{"formula": "cubic CoHf₆Br₁₅", "sg": "Im3̄m", "xc": "r2SCAN+rVV10", "electrons per atom (filled shells, Co 3d)": 7.7, "band centre from the valence band top (filled shells, Co 3d) [eV]": -2.08, "electrons per atom (filled shells, Hf 5d)": 2.8, "electrons per atom (filled shells, Br 4p)": 5.3, "band centre from the valence band top (filled shells, Br 4p) [eV]": -3.55}
{"formula": "Sr2Pd2Ge3", "sg": "Cmcm", "xc": "r²SCAN", "wavelength (dip in reflectance) [nm]": 610, "reflectance (dip in reflectance) [%]": 38}
{"formula": "tetragonal Cs₄Sr₃F₁₀", "sg": "I4/mmm", "xc": "r²SCAN", "electron mass (in the ab plane) [m_e]": 0.48, "electron mass (along c) [m_e]": 0.81}
{"formula": "rhombohedral Ac₂PbAt₂", "sg": "R3̄m", "xc": "r2SCAN shifted to the HSE06 gap + SOC", "refractive index at 589 nm (across c)": 2.57, "refractive index at 589 nm (along c)": 3.46}